First-principles data

According to DFT (LDA), a (10-10) film of Ta2NbP3 (about 10 Å thick ({11-20} on the underlying hexagonal axes), with Zr for the outermost Ta) has an E<sub>vac</sub> − E<sub>F</sub> of 3.42 eV.
At the DFT-PBE level, the (100) surface of VW (space group Cmmm) (7.7 Å film) shows an E<sub>vac</sub> − E<sub>F</sub> of 3.98 eV.
At the r²SCAN+rVV10 level, a two-dimensional crystal of ZrSnSe<sub>4</sub> (space group C2/m) (thickness of 4 layers) shows an E<sub>vac</sub> − E<sub>F</sub> of 6.12 eV.
According to DFT (r2SCAN), a (001)-oriented surface of Cu (copper) (3.6 Å slab) has an E<sub>vac</sub> − E<sub>F</sub> of 4.67 eV. As measured, it has a work function of 4.59 eV (fcc, single crystal, (001) face).
According to DFT-PBE, a (001)-oriented surface of B20 nickel monosilicide (4.5 Å slab) has an E<sub>vac</sub> − E<sub>F</sub> of 4.73 eV. In the lab, NiSi (Pnma) shows a work function of 4.84 eV (approximate value).
According to DFT-PBE, a (10-10)-oriented surface of Cu<sub>2</sub>Al<sub>3</sub> (space group P-3m1) (3.6 Å slab) has an E<sub>vac</sub> − E<sub>F</sub> of 4.30 eV.
At the SCAN level, a sheet of TaMoS4 (space group Pm) (2 layers) shows an E<sub>vac</sub> − E<sub>F</sub> of 6.19 eV.
According to AM05, a (111)-oriented surface of Cu<sub>3</sub>Ni (space group Pm-3m) (4.1 Å slab) has an E<sub>vac</sub> − E<sub>F</sub> of 4.89 eV.
According to AM05, a thin (110)-oriented layer of Ca (calcium) (thickness of about 14 Å, with substitution of the outermost Ca by Ba) has an E<sub>vac</sub> − E<sub>F</sub> of 2.25 eV.
According to DFT-PBEsol, a (001)-oriented surface of CoWP (space group Pnma) (10.0 Å slab) has an E<sub>vac</sub> − E<sub>F</sub> of 4.41 eV.
At the DFT-PBEsol level, an arsenic-on-selenium substitution (site 1 of 4) in a sheet of Sn<sub>2</sub>GeS<sub>2</sub>Se<sub>4</sub> (doped with 25% arsenic) (remark: doubtful) shows an E<sub>vac</sub> − E<sub>F</sub> of 4.62 eV.
At the DFT-PBE level, the (110) surface of tetragonal WSi2 (space group I4/mmm) (11.3 Å film) shows an E<sub>vac</sub> − E<sub>F</sub> of 4.29 eV. Measurements on WSi2 (I4/mmm) find a work function of 4.7 eV (approximate mid-value of reported values).